DFT results

| compound | case | method | remark | result |
|---|---|---|---|---|
| pristine monoclinic ZrO2(-111) | Cl atom (bonded to Si) of intact adsorbed SiH2Cl2, adsorbed at an areal density of 0.75/nm² | PBEsol ΔSCF on r2SCAN+rVV10 geometries | not checked against measurements; at best metastable, as a reacted form is lower | E_B(Cl 2p3/2) − E_B(Cl 2p3/2, Cl bonded to Si in SiH2Cl2 gas) -3.06 eV |
| GaN(10-10), with one NH2 on each top Ga and one H on each top N | Cl atom (no bond to the surface; accepting 5 H bonds from N) of reacted HCl (split into Cl (with no bond to the surface) and H (on N)), coverage 1.01 per nm² | r2SCAN ΔSCF on r2SCAN+rVV10 geometries | not checked against measurements; other products may be lower | E_B(Cl 2p3/2) − E_B(Cl 2p3/2, Cl bonded to H in HCl gas) -6.03 eV; initial-state component of the Cl 2p3/2 binding energy shift with respect to Cl bound to H in gaseous HCl -3.36 eV; screening contribution to the Cl 2p3/2 binding energy shift with respect to Cl bound to H in gaseous HCl -2.67 eV |
| pristine monoclinic HfO2(-111) | Cl atom (bonded to Mo, and to Hf of the surface; Cl-Mo 2.69 Å, Cl-surface Hf 2.54 Å) of intact adsorbed MoOCl4, adsorbed at an areal density of 0.76/nm² | r2SCAN ΔSCF on r2SCAN+rVV10 geometries | not checked against measurements | E_B(Cl 2p3/2) − E_B(Cl 2p3/2, Cl bonded to Mo in MoOCl4 gas) -2.31 eV; initial-state component of the Cl 2p3/2 binding energy shift with respect to Cl bound to Mo in gaseous MoOCl4 -1.53 eV; screening contribution to the Cl 2p3/2 binding energy shift with respect to Cl bound to Mo in gaseous MoOCl4 -0.78 eV |
| pristine Rh(111) | Cl atom (in Cl3W; bonded to W, and to 2 Rh of the surface) of the adsorbed product of the step WCl4* → WCl3* + Cl* (earlier: WCl5 dissociates at its bond to Cl), adsorbed at an areal density of 1.01/nm² | r2SCAN ΔSCF on r2SCAN+rVV10 geometries | not checked against measurements; the product may have lower forms | BE(Cl 2p3/2) + Φ(adsorbate-free surface) − BE(Cl 2p3/2, Cl bonded to H in HCl gas) -3.41 eV; Cl 2p3/2 BE shift, initial-state part (adsorbate-free surface WF added, reference: Cl bonded to H in gas-phase HCl) 1.21 eV; electronic relaxation part of the work-function-corrected chlorine 2p3/2 XPS shift vs. Cl attached to H in HCl vapour (Φ of the adsorbate-free surface added) -4.62 eV |
| hydroxylated α-Al2O3(0001), with 15.3 bridging OH per nm² | Cl atom (in Cl4W; bonded to W; accepting 2 H bonds from O; one of 4 alike) of the adsorbed product of the step O-H* + WCl5 → O-WCl4* + HCl, coverage 0.73 per nm² | PBEsol ΔSCF on r2SCAN+rVV10 geometries | not checked against measurements; the product may have lower forms | E_B(Cl 2p3/2) − E_B(Cl 2p3/2, Cl bonded to H in HCl gas) -4.03 eV |
| (010) β-Ga2O3 hydroxylated to 5.8 bridging and 5.8 terminal OH/nm² | Cl atom (in Cl3Zr; bonded to Zr; one of 2 alike) of the adsorbed product of the step O-H* + ZrCl4 → O-ZrCl3* + HCl, adsorbed at an areal density of 0.73/nm² | r2SCAN ΔSCF on r2SCAN+rVV10 geometries | not checked against measurements; the product may have lower forms | E_B(Cl 2p3/2) − E_B(Cl 2p3/2, Cl bonded to Zr in ZrCl4 gas) -2.72 eV; initial-state component of the Cl 2p3/2 binding energy shift with respect to Cl bound to Zr in gaseous ZrCl4 -1.71 eV; screening contribution to the Cl 2p3/2 binding energy shift with respect to Cl bound to Zr in gaseous ZrCl4 -1.01 eV |
| Si(100)-p(2×2) (clean, buckled dimers) | Cl atom (bonded to Si of the surface) of reacted TaCl5 (split into Cl4Ta (on Si) and Cl (on Si)), adsorbed at an areal density of 0.85/nm² | PBEsol ΔSCF on r2SCAN+rVV10 geometries | not checked against measurements; other products may be lower | Cl 2p3/2 core-level shift vs. the mean of the 5 Cl atoms bonded to Ta in gas-phase TaCl5 -2.06 eV |
| H/Ge(100)-(2×1) (1 ML, one H per dimer atom) | Cl atom (bonded to Ge of the surface) of the adsorbed product of the step Ge-H* + BCl3 → Ge-Cl* + BHCl2, adsorbed at an areal density of 0.78/nm² | PBEsol ΔSCF on r2SCAN+rVV10 geometries | not checked against measurements; the product may have lower forms | E_B(Cl 2p3/2) − E_B(Cl 2p3/2, Cl bonded to B in BCl3 gas) -3.79 eV |